Computed values

Compound; Symmetry; Functional; K_0 [GPa]
In3GaB2P6; P3m1; PET-OMat-S+D3(BJ) (machine-learned potential); 85